With PBEsol, we obtain for Mo-site Hf at an edge dislocation with b ∥ ⟨100⟩ in cubic Mo (molybdenum) [Im3̄m] (b = ⟨100⟩, line direction ⟨011⟩, slip plane (011), defect spacing of 8.9 Å along the line) a shortest bond length of Hf at the dislocation core of 2.6 Å, a q_Löwdin(Hf) at the dislocation core of 0.05 e, a distance r from the core center, most stable site of 1.3 Å and an excess Voronoi cell volume at its preferred segregation site in the solute-free core of 23.7 %.